Simulation summary

Crystal	Symmetry	Method	Intraband plasma frequency [eV]	Fermi-surface rms average of vF [×10⁵ m/s]	ρ·λ [×10⁻¹⁶ Ω m²]	min. plasma freq. [eV]	Largest principal plasma frequency [eV]	ρλ product along the best axis [×10⁻¹⁶ Ω m²]
VRuPd	#36	r2SCAN	4.53	4.08	10.5	3.43	5.10	8.35